compound & symmetry & functional & result & lab value \\
\hline
Bi$_2$O$_3$ & P2$_1$/c, #14 & hybrid DFT (HSE06) & calculated smallest direct gap 3.41 eV; calculated band-gap energy (incl. SOC) 3.11 eV; calculated lowest direct energy gap with spin–orbit effects 3.15 eV & Bi2O3 (phase not stated): band gap = 2.8 eV (n-type electrode); Bi2O3 (β, tetragonal, P-421c): band gap = 2.58 eV \\
VGaMg$_2$N$_4$ & Pmn2$_1$, #31 & DFT (r2SCAN) & mean atoms-in-molecules (AIM) basin volume for Mg 5.2 Å^3; mean atoms-in-molecules (AIM) basin volume for Ga 9.6 Å^3; mean atoms-in-molecules (AIM) basin volume for V 7.8 Å^3; mean atoms-in-molecules (AIM) basin volume for N 16.7 Å^3 & - \\
GaAu$_{11}$Ca & C2/m, #12 & DFT (r2SCAN) & ε′(633 nm) -13; imaginary part of the dielectric function at 633 nm 12 & - \\
CdMg$_2$Br$_6$ & P-31m, #162 & r2SCAN+rVV10 & calculated band gap 4.05 eV & - \\
Ni$_{12}$Mn$_3$Si & P4/mmm, #123 & DFT (r2SCAN) & magnetization 1.15 T; spin polarisation P(E$_F$) -28 % & - \\
Os$_3$Re & P6$_3$/mmc, #194 & DFT (r2SCAN) & average Bader charge of Re 0.51 e; average Bader charge of Os -0.17 e & - \\
Ir$_3$RhFe$_4$ & Pmmm, #47 & DFT (r2SCAN) & elastic stiffness constant C$_{44}$ 46.7 GPa; elastic stiffness constant C$_{55}$ 161 GPa; elastic stiffness constant C$_{66}$ 161 GPa & - \\
GaCr3HfSe8 & R3m & DFT (r2SCAN) & bulk modulus B$_0$ 56 GPa & - \\
ZnCu$_5$P & P4/mmm, #123 & DFT (r2SCAN) & reflectivity (450 nm) 44 %; reflectivity (550 nm) 54 %; reflectivity (633 nm) 68 %; reflectivity (650 nm) 70 % & - \\
ZnCuPt$_3$ & C2/c, #15 & DFT (r2SCAN) & unscreened Drude plasma frequency ħω_p 5.51 eV; minimum principal-axis bare plasma energy ħω_p,min 4.10 eV; plasmonic quality factor −ε$_1$/ε$_2$ at 633 nm 0.33; solar absorptance of an opaque sample 33 %; light transmittance τ$_v$ of a 10 nm layer 21 %; spectral width of the indefinite-permittivity range 0.00 eV & - \\
PtPdNb$_6$ & Pm-3, #200 & DFT (r2SCAN) & average Bader charge of Nb 0.62 e; average Bader charge of Pd -1.59 e; average Bader charge of Pt -2.10 e & - \\
LaCoN3 & P-1 & DFT (r2SCAN) & G 37.5 GPa; Young's modulus E 96.1 GPa; Poisson's ratio 0.28; volumetric mass density 5.84 g/cm^3; bulk modulus B 58.1 GPa; universal elastic anisotropy (A$_U$) 2.9 & - \\
Mg2In5Ga & Cmcm & DFT (r2SCAN) & density of states at the Fermi energy 0.41 per eV per atom & - \\
Mn$_3$GeO$_6$ & R3, #146 & r2SCAN+U & Pugh's ratio B/G 2.52; P-wave velocity V$_P$ 7.21 km s⁻¹; shear sound velocity 3.67 km s⁻¹; mean sound velocity v$_m$ 4.12 km s⁻¹; Debye temp. 562 K; κ$_L$,min 1.7 W m⁻¹ K⁻¹ & - \\
LuOsB4 & Pbam & DFT (r2SCAN) & optical absorption per unit volume of a small spherical particle in water between 400 and 700 nm 11 μm²/μm³; optical absorption per unit volume of a small spherical particle in water between 700 and 1350 nm 6.8 μm²/μm³ & - \\
IrLuBa$_2$O$_6$ & Fm-3m, #225 & DFT (r2SCAN) & unscreened Drude plasma frequency ħω_p 1.89 eV; lowest-energy plasmon 0.95 eV; extent of the optically clear region above the plasmon energy 1.13 eV; solar absorptance of an opaque sample 78 %; light transmittance τ$_v$ of a 10 nm layer 75 %; mean ε2 over 800–2500 nm (interband only, no Drude term) 0.25 & - \\